Simulation summary

clean (10-10) surface of AlN, surface Al atom (bonded to 3 N, and to C of the adsorbate; 0.2 Å above the adsorbate-free surface's top heavy atom) beside reacted SiHMe3 (split into C2H7Si (on Al and N) and CH3 (on Al)), surface coverage 1.08 nm⁻²; r2SCAN on r2SCAN+rVV10 geometries (remark: other products may be lower); ground-state Bader charge of Al 2.37 e; Bader charge of Al with the core hole (hole charge included) 2.57 e
hydrolytic cleavage of the gallium–phosphorus bond of the GaP model compound Ga(OH)2(H2O)-PH2 by H2O in an aqueous medium, extra explicit H2O: 2, medium: pure water, reaction: hydrolysis; PBE0-D3(BJ)/SMD//B3LYP-D4 (remark: this method missed its lab check; the change with temperature is unreliable; the metal has fewer neighbors than in many solids, so may react far more easily than its film; the metal may hold too few waters; ωB97M-V's barriers on metals are below measured ones); log10 k (Eyring, per bond, k in s⁻¹, 80 °C, pure water) 4.2; log10 k (Eyring, per bond, k in s⁻¹, 160 °C, pure water) 4.3
interstitial H in amorphous In-Ga-Zn oxide (In:Ga:Zn = 4:1:1), 174-atom sample no. 5, Fermi level at the conduction band minimum, against ½H2; HISS (remark: a learned potential made the glass; not checked against measurements; corrected for the glass's own relaxation); formation energy at the most stable site in charge state +1 -0.71 eV
Hf0.5Zr0.5O2:(Lu,Ta) in the polar Pca2₁ phase, on 6.25% and 6.25% of cation sites respectively, fully relaxed, single Hf14Zr14Lu2Ta2O64 SQS; r2SCAN+rVV10; ECN(Ta) 6.6; mean interatomic distance from Ta to its bonded neighbors 2.046 Å; ECN(O) 3.4; mean interatomic distance from O to its bonded neighbors 2.134 Å
gas-phase ion-pair formation e⁻ + SnF4(NHMe2) → SnF3(NHMe2)⁺ + F⁻ + e⁻; ωB97M-V//ωB97X-D3(BJ) (remark: not checked against measurements); thermodynamic threshold energy at 0 K 8.82 eV
a-SiO2 slab with 4.1 surface OH per nm², full inhibitor layer of butylamine (bound by BuNH2 + OH* → C4H10N* + H2O), inhibitor coverage 3.4 nm⁻² (molecules), 1.45 nm² cell; r2SCAN+rVV10 (remark: one patch of a glass that a learned potential made; the full layer is unfavourable at 200 °C and 100 Pa; the slab has a lower form; this layer may not form); highest occupied level of the slab relative to vacuum -5.47 eV; E_CBM − E_vac of the slab -0.97 eV
reaction Mo(CH2CHCH2)Cp(CO)2* → Mo(CH2CHCH2)Cp(CO)* + CO* on Mo(110) precovered with 11.4 H per nm², periodic surface cell of 1.75 square nanometres; RPBE//rev-vdW-DF2 (remark: an adsorbed state may be short-lived; no saddle, as the path falls straight to the products); peak energy of the proposed reaction pathway with respect to the adsorbed reactant 0.07 eV
a shorted capacitor of polar (Pca21) ZrO2 (001) between WSi2(110) electrodes, 8 cation planes thick, tetragonal WSi2 strained to fit the film, abrupt single-domain model, polarization counted from cubic fluorite; PBEsol on r2SCAN+rVV10 geometries (remark: the same calculation in HSE06 missed its lab check; the electrode is strained by up to 7.2%); Schottky barrier for electrons Φ_Bn (P away from the contact) 1.14 eV; electron Schottky barrier height with polarization pointing toward the interface 1.76 eV; p-type Schottky barrier with polarisation pointing away from the interface 2.72 eV; Φ_p (P pointing toward the interface) 2.11 eV
Ge–Si bond cleavage in Ge(SiH3)(OH)2-SiH3 (a cluster model of SiGe) by H3PO4 in aqueous solution, extra explicit H2O: 3, etchant: 1 mol/L, pathway: direct, no adduct; ωB97M-V/SMD//B3LYP-D4 (remark: this method missed its lab check; ωB97M-V's barriers for Ge and SiGe are far above those from measured etch rates); in vacuo electronic energy contribution to the free energy of activation at 25 °C 18.1 kJ/mol; implicit-solvent correction to the activation free energy at 25 °C 86.9 kJ/mol; ZPE correction to the activation free energy at 25 °C -10.0 kJ/mol; thermal enthalpy contribution to the Gibbs free energy of activation at 25 °C -6.9 kJ/mol; −TΔS‡ at 25 °C 70.7 kJ/mol
amorphous indium-gallium oxide (1:5 In:Ga), O atom (bonded to 1 In and 2 Ga; 2.70 Å from the defect) at an O vacancy holding one H (charge -1; as H on metal; the missing O was bonded to 3 Ga; nearest metals Ga at 1.9 Å, Ga at 2.0 Å, Ga at 2.6 Å, Ga at 3.2 Å and Ga at 3.4 Å); DFT (r2SCAN) (remark: such values missed their lab check; a learned potential made the glass; metals trap two of the electrons, and in HSE06 such forms are almost never as stable as charge +1); ¹⁷O quadrupole coupling C_Q (eQV_zz/h) 4.93 MHz; η_Q 0.63
a-HfAl2O5, reaction Al-O + H2O → Al-OH + H-O of one molecule with one Al-O bond, at one 1.96 Å bond picked as typical, with the attacked Al bonded to 6 O, and the leaving O to 4 Al at angles of 92°, 102° and 166° to the bond, before the molecule comes; r2SCAN+rVV10 (remark: a learned potential made the glass); Bader charge on Al at the site of attack 2.52 e; Bader charge on the leaving O atom -1.67 e
*SiCl3I → *SiCl2I + *Cl on t-MoSi2(112) (tetragonal phase, Si-terminated); harmonic transition-state theory on r2SCAN+rVV10//rev-vdW-DF2 (remark: the same calculation in rev-vdW-DF2 missed its lab check on barriers); log10 of the forward rate coefficient in s⁻¹ at 200 °C 4.0; log10 of the forward rate coefficient in s⁻¹ at 300 °C 5.6; log10 of the forward rate coefficient in s⁻¹ at 400 °C 6.8; log₁₀(k_−1/s⁻¹), reverse step, per site with θ = 1 for each reacting adsorbate, T = 300 °C -8.6; log10 of the reactive sticking probability at 300 °C -6.8
a shorted capacitor of polar (Pca21) Hf0.5Zr0.5O2 (001) between W(110) electrodes, 8 cation planes thick, ordered alloy, bcc W strained to fit the film, abrupt single-domain model, polarization counted from cubic fluorite, with 1/2 O added for each outermost cation at its top interface, at the bottom electrode; PBEsol with a finer k-mesh on r2SCAN+rVV10 geometries (remark: the same calculation in r2SCAN+rVV10 missed its lab check; includes any change in the interface's bonding); ferroelectric modulation of the electron barrier height (polarisation away from minus towards the electrode) -0.30 eV
single Bi atom on free-standing monolayer 1H-MoSe2 with a single Mo vacancy, at its energetically most favourable site; r2SCAN+rVV10; distance from the sheet's mid-plane 0.00 Å; Bader charge on the Bi atom 1.10 e; Hirshfeld spin population of Bi, N↑ − N↓ 0.01 Bohr magnetons; N↑ − N↓ 1 Bohr magnetons; d_min(Bi–Se) 2.75 Å
a-TiO2, reaction Ti-O + H2O → Ti-OH + H-O of one molecule with one Ti-O bond, single 1.88 Å bond picked for low TS energy, attacked Ti 5-fold coordinated by O, leaving O 3-fold coordinated by Ti with its other bonds at 101° and 127° to this one; r2SCAN+rVV10 (remark: a learned potential made the glass; other bonds change too; the attacked bond doesn't fully break); zero-point energy (ZPE) contribution to the transition state energy, referenced to the isolated molecule and the empty glass 0.01 eV; zero-point energy correction to the reaction energy (relative to the free gas and the empty glass) 0.11 eV
the gas-phase dissociation SiClBrI2⁺ (rearranged) → SiClI2 + Br⁺; ωB97M-V//ωB97X-D3(BJ) (remark: not checked against measurements); reaction energy for dissociation at 0 K 5.99 eV